Computed values

Sc2Co3Al (R-3m) was studied in r2SCAN+rVV10, where its incompressibility equals 125 GPa.
NaCaTiTaO6 (Pc) was studied in r2SCAN, where its incompressibility equals 161 GPa.
Within r2SCAN, Ca2Ni3Ga5 (Ibam) is found to have an incompressibility of 89 GPa.
Sc3InO (Pm-3m) was studied in r2SCAN, where its incompressibility equals 106 GPa.
Ba24Sr11ZrO36 (Pmmm) was studied in r2SCAN, where its incompressibility equals 80 GPa.
Within r2SCAN+rVV10, RhAl15Bi8As8 (C2) is found to have an incompressibility of 59 GPa.
Na2MgBr4 (Pbam) was studied in r2SCAN+rVV10, where its incompressibility equals 27 GPa.
Co2Ni5 (C2/c) was studied in r2SCAN, where its incompressibility equals 222 GPa.